Simulation summary

We ran PBE0-D3(BJ) on the gas-phase reaction La(dmap)3 → La(dmap)2 + dmap (dmap: 1-dimethylamino-2-propoxo) (remark: not checked against measurements; the functionals disagree widely) and found that its bond dissociation enthalpy at 298 K is 487.4 kJ/mol and its ΔS_rxn at 298 K and 1 bar is 209 J/(mol K). When the gas-phase reaction PMe2(iPr) → PMe2 + iPr is calculated with CCSD(T)//PBE0-D3(BJ), the bond dissociation enthalpy at 298 K is 290.4 kJ/mol.